DFT results

When Si on Hf's site next to Zr on Hf's site in HfO2 in Pca21 (charge +1, spin 1/2, about C1 symmetry, nucleus: Hf with 7 O at 2.05 to 2.32 Å, 3.54 Å from the atom with the most spin) is calculated with HSE (remark: the electron may be partly the host's own), the net unpaired spin inside the atomic Voronoi polyhedron is -0.002 electrons and the d-projected spin magnetization within the atom's PAW sphere is -0.002 electrons.